Crystal  Theory  Remark  Result
elementary step Rh(PF3)2* + * → Rh(PF3)* + PF3* on Rh(111)  harmonic transition-state theory on optB88-vdW//rev-vdW-DF2  the same calculation in rev-vdW-DF2 missed its lab check on barriers; an earlier saddle may be higher  log10(k_f/s⁻¹) at 200 °C 12.0; log10(k_f/s⁻¹) at 300 °C 12.1; log10(k_f/s⁻¹) at 400 °C 12.1; log10(k_rev/s⁻¹) at 300 °C, per site at unit coverages 11.7
step in which adsorbed CHCHCCHO and adsorbed O react to give adsorbed CHCHCCO and adsorbed OH on Ru(10-15)  harmonic transition-state theory on rev-vdW-DF2  this method missed its lab check on barriers  log₁₀(k_1/s⁻¹), forward step, per site with θ = 1 for each adsorbed reactant, T = 200 °C -4.7; log₁₀(k_1/s⁻¹), forward step, per site with θ = 1 for each adsorbed reactant, T = 300 °C -1.5; log₁₀(k_1/s⁻¹), forward step, per site with θ = 1 for each adsorbed reactant, T = 400 °C 0.7; log10(k_rev/s⁻¹) at 300 °C, per site at unit coverages 0.3